First-principles data

Calculations on Mo2ZnMnO8 (space group #3) (superlattice with 1/1 periodicity) with DFT (r2SCAN) yield a mean distance from Zn to its 6 nearest neighbours of 2.116 Å and a mean distance from Mn to its 6 nearest neighbours of 2.119 Å.